Simulation summary

adsorbed N atom on NiSi(111) with mixed Ni–Si termination, axes b < a < c, 1.3 N atoms/nm², most stable site by BEEF-vdW on rescaled rev-vdW-DF2 geometries (remark: the same calculation in rev-vdW-DF2 missed its lab check on pure metals) → binding energy of N to the surface with respect to gaseous NH3 minus 3/2 H2 (negative when exothermic) 0.20 eV
amorphous mixed oxide of indium, gallium and zinc in the atomic proportions 1:1:2, Zn atom (bonded to 4 O; 2.91 Å from the defect) at interstitial H (charge -1; as H on metal; nearest metals Zn at 1.7 Å, Ga at 1.7 Å, Zn at 2.9 Å, Zn at 3.0 Å and In at 3.3 Å) by DFT-r2SCAN (remark: not checked against measurements; a learned potential made the glass; usually not the lowest form at this charge; includes a lasting rearrangement of the glass; without the cell's charged background, about 0.2 eV higher per unit of positive charge; with the core hole its sign may differ) → ΔEB(Zn 1s, initial state) with respect to the pristine-film Zn average -0.16 eV, initial-state contribution to the Zn 1s binding energy shift, referenced to the same atom with no defect present 0.14 eV
N(CH3)2 on IrAl(110) with mixed Al/Ir termination, 1.02 nm² cell by RPBE//rev-vdW-DF2 (remark: not checked against measurements) → E_f/adsorbate (mean) at 1.0 per nm², gas references CH4, NH3 and H2 2.59 eV, E_f/adsorbate (mean) at 2.0 per nm², gas references CH4, NH3 and H2 2.57 eV, E_f/adsorbate (mean) at 2.9 per nm², gas references CH4, NH3 and H2 2.64 eV, E_f/adsorbate (mean) at 3.9 per nm², gas references CH4, NH3 and H2 2.66 eV, E_f/adsorbate (mean) at 4.9 per nm², gas references CH4, NH3 and H2 3.12 eV, E_f/adsorbate (mean) at 5.9 per nm², gas references CH4, NH3 and H2 3.57 eV
the gas-phase reaction GaMe3(PH3) → GaMe3 + PH3 by r²SCAN-D4//PBE0-D3(BJ) (remark: this method missed its lab check) → reaction enthalpy for bond cleavage at 298 K 32.6 kJ/mol
Rh(CH3CH(CH2)CH3)F adsorbed on Al/Rh-terminated RhAl(110) by rev-vdW-DF2 → d(Rh_ads–Al_surf), shortest 2.35 Å, d_min(Rh_ads-Rh_surf) 2.88 Å, d(F_ads–Al_surf), shortest 1.80 Å, Rh–C bond length in the adsorbate 2.03 Å, length of the longest C-C bond within the adsorbed species 1.53 Å, C–H bond length in the adsorbate 1.14 Å
vapor-phase BH3 addition to MoOCl3 producing MoH(BH2O)Cl3 by PBE0-D3(BJ)//ωB97X-D3(BJ) (ωB97X-V for some structures) (remark: not checked against measurements) → 298 K reaction enthalpy -87.7 kJ/mol
wurtzite AlN co-doped with Zn (4.17% of cation sites) and Ta (2.08% of cation sites), stress-free, one quasi-random Al45Zn2TaN48 cell, single domain by DFT-PBEsol (remark: not checked against measurements) → stress-form piezoelectric constant (e33) 1.64 C/m², stress-form piezoelectric constant (e31) -0.63 C/m², stress-form piezoelectric constant (e15) -0.34 C/m², e31,eff of a substrate-clamped thin film -1.17 C/m²
Cl on O's site in amorphous In-Ga-Zn oxide (In:Ga:Zn = 1:3:6) by DFT-HSE06 (remark: a learned potential made the glass; not checked against measurements) → SD over sites of the energy of incorporation from ½Cl2 into an existing oxygen vacancy (charge 0 before, +1 after, Fermi level at the conduction band edge) 0.76 eV, SD over sites of the energy of incorporation from ½Cl2 into an existing oxygen vacancy (charge +2 before, +1 after, Fermi level at the conduction band edge) 0.58 eV
clean TiN (100) facet, reaction MoCl5 → MoCl4* + Cl* at a full inhibitor layer of butylamine (bound by BuNH2 → C4H10N* + ½ H2; 5.6 per nm²), 1.78 nm² cell, gas at 10 Pa by transition-state theory on optB88-vdW//r²SCAN+rVV10 (remark: not checked against measurements; a product has no bond to the surface, and might desorb; from a constrained structure, not a true saddle; the adsorbed precursor is ionized, so this holds only at about one per cell; the product can fall back, so it assumes a further step that takes 1 s; with estimated vibrations) → log10 of net reaction events per site per second at 250 °C, disregarding competing reactions -0.2, log10 of net reaction events per site per second at 400 °C, disregarding competing reactions -3.2, log10 of net reaction events per site per second at 550 °C, disregarding competing reactions -5.3
β-Si3N4, nitrogen–silicon divacancy (VN–VSi), in its lowest form at each charge by DFT-HSE06 (remark: not checked against measurements) → (0/-) acceptor level above the valence band 1.25 eV, pressure coefficient of ε(0/-1) − EV -86 meV/GPa, pressure dependence of the (0/-1) level depth below EC, d(EC − ET)/dP 100 meV/GPa
Si, substitutional Fe atom (FeSi), charge 0, spin 2, about Cs symmetry by PBEsol on HSE06 geometries (remark: not a gapped ground state in this method) → spin population summed over all Fe atoms 3.10 electrons, spin population summed over all Si atoms 0.90 electrons
dissociation of SiBr* into Br* and Si* on Si-terminated C54 TiSi2(111) by rev-vdW-DF2 → silicon-bromine distance in the activated complex (bond being broken) 2.71 Å, ν_imag of the transition state (magnitude, slab frozen) 59 cm⁻¹, net QTAIM charge on the adsorbate in the transition state -0.41 e, zero-point energy correction to the forward activation energy -0.02 eV
F_O in amorphous In-Ga-Zn-O (In:Ga:Zn = 1:3:2), at an O site originally bonded to Ga at 1.84 Å, Zn at 1.88 Å, In at 2.22 Å by DD-PBE0 (remark: a learned potential made the glass; not checked against measurements; one site in one model) → (+/-) transition level below the conduction band -0.01 eV
TaN [P-62m, hexagonal], migration of the H interstitial by DFT-r2SCAN (remark: not checked against measurements) → diffusion barrier along [001] without ZPE correction 2.41 eV, energy barrier to diffusion along [001] with zero-point correction 2.38 eV
HfO2 [P2_1/c, monoclinic], baddeleyite structure, axes a < b < c, β = 100°, in biaxial tension in (001), equal strains in the plane, free along its normal by DFT-r2SCAN → relative volume change at 0.8% biaxial strain 0.9 %, relative volume change at 2% biaxial strain 2.2 %, relative volume change at 4% biaxial strain 4.7 %, relative volume change at 5% biaxial strain 6.2 %, relative volume change at 5.5% biaxial strain 6.9 %, relative volume change at 5.7% biaxial strain 7.4 %
organosilicate glass (SiCOH) with CH2 as a quarter of its bridges (modelled as Si32C16O48H32), one Xe atom, at one cell's lowest site, centred 2.72 Å from the nearest atom of the undisturbed glass, closest contact Xe to H 2.89 Å by r²SCAN on r²SCAN+rVV10 geometries (remark: not checked against measurements; the glass is a bond-switching model) → energy of solution from the gas phase (negative if energetically favourable) 0.15 eV
amorphous In-Zn oxide (In:Zn = 1:1), In atom (neighbours O at 2.08, 2.12, 2.23 and 2.41 Å; nearest metal Zn at 2.94 Å; 1.69 Å from the defect) with the most spin in its sphere at an O vacancy (charge +1; the missing O was bonded to 1 In and 3 Zn; nearest metals In at 1.7 Å, Zn at 2.2 Å, Zn at 2.4 Å, Zn at 2.9 Å and Zn at 3.3 Å) by DFT-r2SCAN (remark: not checked against measurements; a learned potential made the glass; it may ionize in a larger cell; this method's Ga and In couplings were 30 to 70% too small in two measured radicals; the isotropic part lacks core polarization; this form is never the stable one in HSE06) → ¹¹⁵In Fermi contact hyperfine coupling 3535 MHz, ¹¹⁵In hyperfine interaction along the principal axis of weakest coupling 3460 MHz, ¹¹⁵In HFCC (intermediate-magnitude principal component) 3465 MHz, principal value of A(¹¹⁵In) with the largest magnitude 3681 MHz
glassy Ga2O3, metal with a share of the trapped electrons at an O vacancy (charge 0) by DFT-r2SCAN (remark: such values missed their lab check; a learned potential made the glass; some sites include a lasting rearrangement of the glass) → gallium-71 quadrupolar coupling magnitude C_Q averaged across 33 sites where the atom is gallium 22.7 MHz, smallest magnitude of the ⁷¹Ga quadrupole coupling constant C_Q over 33 sites where the metal is Ga 11.4 MHz, max abs(C_Q) of ⁷¹Ga for 33 sites with Ga as that atom 33.5 MHz, 1σ variability of the ⁷¹Ga QCC magnitude (C_Q) among 33 Ga sites 5.9 MHz, size of the quadrupole coupling C_Q of ⁷¹Ga (mean over the 22 sites where it's bonded to 3 O) 24.4 MHz, size of the quadrupole coupling C_Q of ⁷¹Ga (mean over the 10 sites where it's bonded to 4 O) 20.1 MHz
bare W(110), reaction MoCl5 → MoCl4* + Cl* at a full inhibitor layer of bis(dimethylamino)dimethylsilane (bound by SiMe2(NMe2)2 → SiC4H12N* + C2H6N*; 1.3 per nm²), less one molecule per cell,, 1.48 nm² cell, gas at 10 Pa by transition-state theory on rev-vdW-DF2//r²SCAN+rVV10 (remark: not checked against measurements; the product can fall back, so it assumes a further step that takes 1 s; with estimated vibrations) → log10 of net reaction events per site per second at 250 °C, disregarding competing reactions -0.8, log10 of net reaction events per site per second at 400 °C, disregarding competing reactions -0.5, log10 of net reaction events per site per second at 550 °C, disregarding competing reactions -0.2
wurtzite GaN co-doped with Mg (25% of cation sites) and W (8.33% of cation sites), stress-free, one quasi-random Ga32Mg12W4N48 cell by DFT-r2SCAN (remark: the same calculation in r2SCAN+rVV10 missed its lab check) → basal-plane high-frequency permittivity ε∞,11, 3 ∥ c 5.72, high-frequency relative permittivity ε∞ along c 5.91
peroxide state of self-trapped holes (charge +2) in amorphous In-Ga oxide with cation ratio In:Ga = 2:1, on atoms within a few Å of an O site at the top of the valence band, originally bonded to Ga at 1.94 Å, In at 2.14 Å, In at 2.14 Å by DFT-r2SCAN (remark: a learned potential made the glass; not checked against measurements, and a related check on crystals missed; one site in one model) → (2+/0) transition level below the conduction band 1.08 eV, (2+/0) transition level above the valence band 0.36 eV
Ne–Se pair (neutral atoms, isolated), lowest electronic state found, head-on collision, by centre-of-mass energy by scalar-relativistic Hartree-Fock (remark: not checked against measurements) → internuclear separation at closest approach for E = 1000 eV 0.4404 Å, internuclear separation at closest approach for E = 3000 eV 0.289 Å
amorphous In-Ga oxide (In:Ga = 3:1), In atom (bonded to 6 O; 3.21 Å from the defect) at interstitial H (charge -1; as H on metal; nearest metals In at 1.9 Å, In at 2.0 Å, In at 3.2 Å, In at 3.4 Å and In at 3.5 Å) by HSE06 on r²SCAN geometries (remark: such values missed their lab check, which had only other elements; a learned potential made the glass; usually not the lowest form at this charge) → C_Q(¹¹⁵In) -157 MHz
wurtzite GaN with Mg on 16.7% of the cation sites and Zr on 16.7% of the cation sites, (0001) film at 0% biaxial strain, one quasi-random Ga32Mg8Zr8N48 cell by DFT-PBEsol (remark: the same calculation in HSE06 missed its lab check) → theoretical band gap Eg (counting any defect levels) 1.69 eV
gaseous GeMe3(dmae)⁺, doublet, cation of: (2-dimethylaminoethoxy)trimethylgermane by ωB97X-D3(BJ) → ∠(C–Ge–N)_max 110 degrees, min ∠C-Ge-O 102 degrees, ∠(C–Ge–O)_max 106 degrees, θ(N–Ge–O) 4 degrees
HF adsorbed on fluorinated anatase TiO2(001), with 4.7 terminal F per nm², coverage 0.78 per nm², intact by ωB97M-V//r²SCAN+rVV10 (remark: not checked against measurements; the real surface's reconstruction is left out) → electronic adsorption energy ΔE_ads, exothermic negative -0.54 eV
Ge-O bond breaking by HCl(aq) in GeO2 modeled as a Ge(OH)2F-OGe(OH)3 cluster, 3 further explicit waters, etchant at 1 mol/L, its parts already together, associative path by PBE0-D3(BJ)/SMD//B3LYP-D4 (remark: this method missed its lab check; the change with temperature is unreliable) → log10 of the Eyring rate constant per bond (s⁻¹) at 80 °C and 1 M preassociated etchant 7.0
bare AlN(10-10), reaction Mg (adatom) + Al (top layer) → Mg (top layer) + Al (adatom) (incorporation of an adatom), 1.23 nm² cell by r²SCAN+rVV10 (remark: not checked against measurements) → incorporation energy ΔE (exothermic negative) 0.26 eV
zinc blende Si0.5Ge0.5, B interstitial (B_{i}), an ordered alloy, net spin 0 μB at charge +1 and 1 μB at charge 0, in a metastable form at charge 0 by DFT-r2SCAN (remark: one charge is never the lowest (negative U); the carrier changes its orbital on the way; from an extrapolated curve; such barriers missed their lab check, and real ones can be far lower) → classical barrier to electron trapping by the defect in charge state +1, from configuration-coordinate curves 0.03 eV
carbon grain-boundary diffusion along the CSL Σ5 (310)[001] symmetric tilt boundary in face-centred cubic silver by DFT-PBEsol (remark: the same calculation in r2SCAN missed its lab check) → migration activation energy Em of the C interstitial along [001] 0.50 eV, migration activation energy Em of the C interstitial along [1-30] 0.82 eV
Tc–Sb pair (neutral atoms, isolated), lowest electronic state found, spin-unrestricted by scalar-relativistic MP2 (remark: unlike r2SCAN's) → Nα − Nβ at R = 1.1 Å 0.00, Nα − Nβ at R = 1.2 Å 0.00, Nα − Nβ at R = 1.8 Å 0.00, Nα − Nβ at R = 2 Å 0.00, Nα − Nβ at R = 2.2 Å 0.00, Nα − Nβ at R = 2.4 Å 2
CH3NCH2 adsorbate on the silicon-terminated (112) face of tetragonal-phase WSi2 by rev-vdW-DF2 (remark: the surface itself rearranges) → ZPE change on adsorption 0.07 eV, net atoms-in-molecules (AIM) charge of the adsorbate -1.29 e, ΔWF on adsorption, 1.24 nm² per adsorbate -0.46 eV, ω_max of the adsorbate (harmonic) 2995 cm⁻¹